Simulation summary

clean Si-Co-Si trilayer-terminated CoSi2(111), surface Co atom (bonded to 7 Si, and to S of the adsorbate; 0.5 Å below the adsorbate-free surface's top heavy atom) beside reacted H2S (split into SH (on Co and Si) and H (on Co)), adsorbate coverage of 0.91 per nm² / r2SCAN+rVV10 (remark: other products may be lower) / minimum Co–Si bond length: 2.29 Å / longest Co-Si bond distance: 2.40 Å / r(Co_surf–S_ads): 2.31 Å